bare Co(0001) vs. methylated a-SiO2 as a SiOCH model (2.8 nm⁻² Si-CH3, 1.4 nm⁻² OH), initial uptake of bis(ethylcyclopentadienyl)ruthenium after the inhibitor aniline (100 Pa; a full layer wherever it stays), precursor at 10 Pa; transition-state theory on rev-vdW-DF2//r2SCAN+rVV10 (no better than guessing on published processes) (remark: this method missed its lab check on sticking probabilities; first steps on ideal surfaces, not a film's selectivity; one patch of a glass that a learned potential made; the slab may have a lower form; this approach missed its lab check on selectivity; uptake on Co(0001) may be too high; uptake on SiOCH is rough); decadic logarithm of the uptake rate ratio r(Co(0001))/r(SiOCH) at 250 °C 11.7; decadic logarithm of the uptake rate ratio r(Co(0001))/r(SiOCH) at 350 °C 9.1